Simulation summary

| crystal | system | method | remark | result |
|---|---|---|---|---|
| amorphous Si₃N₄ substrate covered with NH₂ at 4.3 per nm² and NH at 4.3 per nm² | etch step (*N)3Si(NH2) + HF(g) → (*N)2SiF(NH2) + *NH (HF breaking the Si-N back bond, with a neighbouring group of the surface as the proton's relay), at the Si that starts bonded to N at 1.72, N at 1.75, N at 1.77 and N at 1.77 Å, whose 1.77 Å bond breaks, 1.16 nm² cell | r2SCAN+rVV10 | this method missed its lab check on barriers; a barrierless path may exist; a higher saddle may lie on the way; its edge-sharing tetrahedra may be unusually reactive; one patch of a glass that a learned potential made; one site of one small amorphous model; the saddle covers only a later part of the step; the saddle covers only part of the step; the surface is metastable, as it has a lower form | reverse activation energy 2.32 eV |
| Al1 N1 | scandium atom occupying an aluminum lattice site paired with a nitrogen vacancy, in its lowest form at each charge | HSE06 | not checked against measurements | algebraically smallest eigenvalue of P_ij, the elastic dipole tensor, in the -1 charge state with E_F at the valence-band edge (positive if the crystal expands) 1.1 eV; intermediate principal component of the defect elastic dipole in charge state -1, Fermi energy at the valence-band maximum, positive for a defect that expands the host 10.1 eV; elastic dipole tensor, max. principal value (q = -1, E_F at VBM, > 0 for expansion) 14.3 eV |
| cleavage of the Si–N bond by aqueous F⁻ in the SiF₃-N(CH₃)SiH₃ cluster model of SiCN | 3 further explicit waters, etchant at 1 mol/L, associative path | ωB97M-V/SMD//B3LYP-D4 | this method missed its lab check; no saddle was found, so a constrained structure stands in for it; in ωB97M-V/SMD it lies below a neighboring minimum, so is no barrier from that side | Gibbs free energy of the first transition state (Si-F bond formation) relative to the separated reactants at 25 °C 31.5 kJ/mol |
| reaction AlH3(N(CH3)3)* → AlH3* + N(CH3)3* on Al/Co-terminated CoAl(110) precovered with 14.3 Al per nm² | 0.91 nm² cell | r2SCAN+rVV10//rev-vdW-DF2 | the same calculation in rev-vdW-DF2 missed its lab check on clean surfaces' barriers; the clean surface was searched harder than the layer; the slab's lower magnetic state isn't used | E_TS(covered) − E_TS(clean), both relative to the gas phase 2.05 eV |